DFT results

- La3Pd4Al7 (space group C2/m): DFT (r2SCAN) volume 19.8 Å³/atom
- tetragonal Ba2 Ge4 Pt3 Rh1 (space group P-4m2, no. 115): DFT (r2SCAN) volume 20.7 Å³/atom
- monoclinic Ba4 Fe1 Nb1 O8 (space group P21/c, no. 14): r2SCAN+U volume 16.9 Å³/atom
- orthorhombic Au1 Ca1 Se3 Y1 (space group Pnma, no. 62): DFT (r2SCAN) volume 24.6 Å³/atom
- tetragonal Ca1 Cu1 Pt1 Si2 (space group I-4m2, no. 119): DFT (r2SCAN) volume 16.7 Å³/atom
- rhombohedral Cr6 S8 Sr1 (space group R-3, no. 148): DFT (r2SCAN) volume 18.9 Å³/atom
- trigonal K2 O7 Tl4 (space group P-31m, no. 162): DFT (r2SCAN) volume 16.8 Å³/atom
- orthorhombic Sn1 Te3 Tl2 (space group Pnma, no. 62): r2SCAN+rVV10 volume 33.8 Å³/atom
- spinel Mn2FeO4 (space group I41/amd, no. 141): r2SCAN+U volume 11.1 Å³/atom
- BaYAuSi3 (space group Fmmm): DFT (r2SCAN) volume 22.9 Å³/atom
- trigonal F6 S2 Sn1 Zn3 (space group P-3m1, no. 164): DFT (r2SCAN) volume 15.1 Å³/atom
- monoclinic Ni1 Sc1 Zn11 (space group C2/m, no. 12): DFT (r2SCAN) volume 14.3 Å³/atom